| formula | system | functional | remark | result |
|---|---|---|---|---|
| slab model of the orthorhombic Pca21 Hf<sub>0.5</sub>Zr<sub>0.5</sub>O<sub>2</sub> (101) surface (free-standing, 8 cation layers) | polar along c, Hf and Zr ordered in alternate layers, after adsorption of 3 HCl on each face of the 37 Å² cell | one-shot HSE06 on r2SCAN+rVV10 orbitals and geometries | this method missed its lab check; it may have no barrier to the lower form; sensitive to the arrangement of H; only metastable; the k-mesh can miss a band edge | IE from the bulk valence band edge (P⁺ face) 9.27 eV; ionization energy from the bulk VBM at the negative polar surface 9.76 eV |
| a free-standing (010) film of 2 cation layers cut from polar orthorhombic (Pca21) ZrO2 | polar axis c, with 2 × (O replaced by 2 F) on each face per 27 Å² cell | one-shot HSE06 on r2SCAN+rVV10 orbitals and geometries | this method missed its lab check; it may have no barrier to the lower form; only metastable; the k-mesh can miss a band edge | bulk-referenced ionization potential (average of the two surfaces) 10.64 eV |